| formula | space group | system | method | DOS near EF (about ±0.2 eV) [states/eV per atom] | average electron speed at the Fermi level [10⁵ m/s] |
|---|---|---|---|---|---|
| delafossite PdCoO₂ | #166 | under an applied pressure of 3 GPa | optB88-vdW | 0.180 | 4.732 |